Compound  Case  Method  Remark  ²H quadrupole coupling C_Q (eQV_zz/h) [MHz]  ηQ
a-InGaZnO4  H atom (of a hydroxyl; nearest O at 0.976 and 1.93 Å; its O has Zn at 2.00 Å (which has 4 O), In at 2.17 Å (3 O)) at interstitial H (charge -1; as a hydroxyl; nearest metals In at 2.6 Å, Zn at 2.6 Å, Ga at 2.7 Å, Ga at 2.8 Å and In at 3.0 Å)  HSE06 on r2SCAN geometries  such values missed their lab check, which had only other elements; a learned potential made the glass; metals trap two of the electrons, and in HSE06 such forms are almost never as stable as charge +1; includes a lasting rearrangement of the glass  0.261  0.08